First-principles data

Within PET-OMat-S (machine-learned potential), Rh3Ga (Pmmn) is found to have a frequency of the lowest Γ-point optical mode (negative values denote imaginary frequencies) of 102.3 cm⁻¹.

InTl4I5 (Immm, no. 71) was studied in PBEsol, where its frequency of the lowest Γ-point optical mode (negative values denote imaginary frequencies) equals 15.22 cm⁻¹.

PtLa2Ba (R-3m, no. 166) was studied in PBEsol, where its frequency of the lowest Γ-point optical mode (negative values denote imaginary frequencies) equals 25.17 cm⁻¹.

Sc4BBi2 (I4/mmm, no. 139) was studied in PBEsol, where its frequency of the lowest Γ-point optical mode (negative values denote imaginary frequencies) equals 65.85 cm⁻¹.

Within SevenNet-0 (machine-learned potential), RhTi2C (R-3m, no. 166) is found to have a frequency of the lowest Γ-point optical mode (negative values denote imaginary frequencies) of 96.65 cm⁻¹.

Within SevenNet-l3i5 (machine-learned potential), Al2ZnAu2La (P-3m1, no. 164) is found to have a frequency of the lowest Γ-point optical mode (negative values denote imaginary frequencies) of 52.30 cm⁻¹.

Within rigid-ion Morse (force field), Sn3Sr2O8 (C2/m, no. 12) is found to have a frequency of the lowest Γ-point optical mode (negative values denote imaginary frequencies) of 103.2 cm⁻¹.

Within PET-OMAD-S (machine-learned potential), Al4Mo2Sc (I4/mmm, no. 139) is found to have a frequency of the lowest Γ-point optical mode (negative values denote imaginary frequencies) of 141.3 cm⁻¹.